When InAl2As3 (Cc) is calculated with HSE06, the calculated bandgap energy is 1.96 eV. When a sheet of Mo2SSe3 (Pmc21, orthorhombic) (2 ML) is calculated with HISS, the calculated bandgap energy is 1.77 eV. We ran HSE06 on the (11-20) surface plane of TiMo2SiC4 (P3m1, trigonal) (film 8.3 angstroms in thickness) and found that its calculated bandgap energy is 0.34 eV. When the (100) surface plane of Pd-Au-Al compound Pd2Au8Al (C2/m, monoclinic) (film 20.7 angstroms in thickness) is calculated with HSE06, the calculated bandgap energy is 0.00 eV.